Simulation summary

HfTaCo (space group #69) | r²SCAN | unscreened plasma energy of free electrons 2.75 eV | least unscreened plasma energy over polarisations 2.37 eV | lowest plasmon 19.50 eV | plasmonic quality −ε1/ε2 at 633 nm 0.18 | sunlight absorbed by an opaque piece 38 % | daylight through a 10 nm film 21 %